DFT results

Crystal; Space group; Theory; Result
AlSc₂B₂; Cmmm; r²SCAN; "average volume of scandium atoms by Bader partitioning 10.5 Å^3; average volume of aluminum atoms by Bader partitioning 19.4 Å^3; average volume of boron atoms by Bader partitioning 13.5 Å^3"
Al₈Sr₃Ba; R3m; r²SCAN; incompressibility 49 GPa
Hg₃Tl₂Br₈; C2/m; r²SCAN+rVV10; "hull distance 46 meV per atom; cohesive energy (E_coh) 2.08 eV per atom; density ρ 6.14 g/cc; ΔHf (incl. SOC) -0.608 eV per atom"
InPd₃La₂Si₄; P4̄m2; r²SCAN; "magnitude of CQ(In) 130 MHz; frequency of the uppermost In NQR line 21.7 MHz"
BiLi₃S₃; R3̄; r²SCAN; computed lowest direct bandgap including spin-orbit interaction 2.06 eV
Y₃TeSe₂; P3̄m1; r²SCAN+rVV10; "shortest Y–Se bond length 2.85 Å; shortest Y–Te bond length 3.09 Å"
CoTaAs; Pnma; r²SCAN; "5d orbital population per Ta atom (occupied states) 4.3; EF-referenced center of mass of the occupied Ta 5d partial DOS -3.35 eV; 3d orbital population per Co atom (occupied states) 8.0; EF-referenced center of mass of the occupied Co 3d partial DOS -2.30 eV; 4s orbital population per As atom (occupied states) 1.4; EF-referenced center of mass of the occupied As 4s partial DOS -13.48 eV"
Ag₂La₃N; Cmmm; r²SCAN; "shortest La–N bond length 2.58 Å; shortest Ag–Ag distance 2.89 Å"
SnGeS2; P21/m; r²SCAN+rVV10; "3p orbital population per S atom (occupied states) 4.5; occupied S 3p band centre relative to the VBM -3.46 eV"
SbP2O6F; C2/c; r²SCAN; "Sb-site Vzz -24.8 ×10²¹ V/m²; electric field gradient asymmetry η at the antimony nucleus 0.39; magnitude of CQ(Sb) 326 MHz; frequency of the uppermost Sb NQR line 95.2 MHz; P-site Vzz -6.76 ×10²¹ V/m²; electric field gradient asymmetry η at the phosphorus nucleus 0.60"
C₃₀H₁₂F₆N₂O₂S₄; P1̄; r²SCAN+rVV10; "shortest C–H bond length 1.08 Å; shortest C–O bond length 1.23 Å; shortest C–N bond length 1.32 Å; shortest C–F bond length 1.35 Å; shortest C–C distance 1.38 Å; shortest C–S bond length 1.71 Å"
Li3SmSb2; P-3m1; r²SCAN; "CIELAB lightness 69; a* value 4; CIELAB b* 0.00; chroma C* 4"
AuFr₄Br₃; Cmmm; r²SCAN+rVV10; "electron DOS mass mde 1.1 m_0; effective density of states in the conduction band at 300 K 2.7e+19 cm⁻³; gap to the next-higher conduction band 0.53 eV; valence-band hole effective mass 3.0 m_0; valence-band density-of-states effective mass 3.8 m_0; effective DOS Nv (T = 300 K) 1.9e+20 cm⁻³"
SnTi₃Ca₄Si₄O₂₀; P1̄; HSE; computed VBM–CBM gap 4.95 eV
Ca₄P₂Se; Fd3̄m; r²SCAN+rVV10; "Ca-site Vzz -1.29 ×10²¹ V/m²; electric field gradient asymmetry η at the calcium nucleus 0.00; magnitude of CQ(Ca) 1.27 MHz; frequency of the uppermost Ca NQR line 0.272 MHz; P-site Vzz -2.44 ×10²¹ V/m²; electric field gradient asymmetry η at the phosphorus nucleus 0.00"
Pd₄MgTe; Amm2; r²SCAN; "4d orbital population per Pd atom (occupied states) 9.5; EF-referenced center of mass of the occupied Pd 4d partial DOS -2.79 eV; 5s orbital population per Te atom (occupied states) 1.8; EF-referenced center of mass of the occupied Te 5s partial DOS -12.62 eV; 5p orbital population per Te atom (occupied states) 4.1; EF-referenced center of mass of the occupied Te 5p partial DOS -5.21 eV"
NiCoTi₂; P4/mmm; r²SCAN; "absorption cross section per particle volume (C_abs/V) for a small sphere immersed in water, 400 to 700 nm 10 μm²/μm³; absorption cross section per particle volume (C_abs/V) for a small sphere immersed in water, 700 to 1350 nm 7.0 μm²/μm³"
InSr₃P₃; Cmce; r²SCAN+rVV10; "band gap pressure coefficient -30.2 meV/GPa; computed hydrostatic deformation potential of the gap (dE_g/dlnV) 1.49 eV; computed aV (lowest direct gap) 1.49 eV; bulk modulus −V(∂P/∂V) 49.4 GPa"
BaCaMg2Si2; P-3m1; r²SCAN; "ε″ (interband, 0.5 eV) 1.1; ε″ (interband, 0.75 eV) 2.5; ε″ (interband, 1 eV) 5.4; ε″ (interband, 1.25 eV) 7.5; ε″ (interband, 1.5 eV) 14; ε″ (interband, 2 eV) 19"
CuAgTl₂Cl₆; I4/mmm; r²SCAN+U+rVV10; largest sphere-integrated spin magnetic moment 0.29 μ_B
Tl2Cu3(SeO3)6; P-1; r²SCAN shifted to the HSE06 gap; "photon energy at which the direct absorption coefficient reaches 1 μm⁻¹ 3.56 eV; computed absorption onset energy minus bandgap 0.08 eV; photon energy at which the direct absorption coefficient reaches 10 μm⁻¹ 3.74 eV; optical absorption coefficient for vertical transitions at a wavelength of 589 nm 0.00 per μm; photovoltaic efficiency limit of a 0.5 μm film from direct optical transitions 1.0 %"
PuCsSiS₄; P1̄; r²SCAN+rVV10; "5p orbital population per Cs atom (occupied states) 6.0; occupied Cs 5p band centre relative to the VBM -8.45 eV; 6d orbital population per Pu atom (occupied states) 1.9; 5f orbital population per Pu atom (occupied states) 5.3; occupied Pu 5f band centre relative to the VBM -0.63 eV; 3p orbital population per Si atom (occupied states) 2.2"
WCa₂N₃; P1̄; r²SCAN; "5d orbital population per W atom (occupied states) 3.9; occupied W 5d band centre relative to the VBM -4.24 eV; 2p orbital population per N atom (occupied states) 4.4; occupied N 2p band centre relative to the VBM -3.58 eV"
Np₃PtK₂O₁₂; R3̄m; r²SCAN+U; "average partial charge on potassium by Bader partitioning 0.93 e; average partial charge on platinum by Bader partitioning 1.80 e; average partial charge on neptunium by Bader partitioning 2.86 e; average partial charge on oxygen by Bader partitioning -1.02 e"
Fr₃B₁₂H₁₂Br; R3̄m; r²SCAN; "shortest B–H bond length 1.20 Å; shortest Fr–H bond length 3.19 Å; shortest H–Br bond length 3.62 Å"
AuNbTa₂; Cmmm; r²SCAN; "shortest Au–Au distance 2.82 Å; shortest Nb–Nb distance 2.82 Å; shortest Ta–Ta distance 2.82 Å"
NpBe₂CsCl₈; R3̄; HSE; computed VBM–CBM gap 3.88 eV
Bi₃Ir; Im3̄; r²SCAN+rVV10; "absorption cross section per particle volume (C_abs/V) for a small sphere immersed in water, 400 to 700 nm 10 μm²/μm³; absorption cross section per particle volume (C_abs/V) for a small sphere immersed in water, 700 to 1350 nm 2.2 μm²/μm³"
Zn₃RhBa₂; Fmmm; r²SCAN; "5p orbital population per Ba atom (occupied states) 6.0; EF-referenced center of mass of the occupied Ba 5p partial DOS -13.81 eV; 4d orbital population per Rh atom (occupied states) 9.0; EF-referenced center of mass of the occupied Rh 4d partial DOS -1.72 eV; 3d orbital population per Zn atom (occupied states) 10; EF-referenced center of mass of the occupied Zn 3d partial DOS -7.39 eV"
Sn₁₁Y₅; Immm; r²SCAN; "modulus of elasticity in shear 35.5 GPa; Young's modulus of elasticity 89.7 GPa; Poisson's ratio 0.26; density ρ 6.95 g/cc; bulk modulus −V(∂P/∂V) 62.2 GPa; universal elastic anisotropy (AU) 0.54"
ZnLa₅Se₄; I4/mmm; r²SCAN+rVV10; "shortest La–Se bond length 3.02 Å; shortest La–Zn bond length 3.04 Å"
GaCo₂Mg₃; Fd3̄m; r²SCAN; "average volume of magnesium atoms by Bader partitioning 7.6 Å^3; average volume of cobalt atoms by Bader partitioning 27.2 Å^3; average volume of gallium atoms by Bader partitioning 18.2 Å^3"